With PBEsol, we obtain for monoclinic NaOH a shortest H–neighbor distance in the first coordination shell of 0.978 Å and a longest H bond length in the first coordination shell of 0.978 Å. Calculations on PdN₆H₁₂O₄ (space group C2/m, monoclinic) with r2SCAN+rVV10 yield a shortest H–neighbor distance in the first coordination shell of 1.017 Å and a longest H bond length in the first coordination shell of 1.018 Å.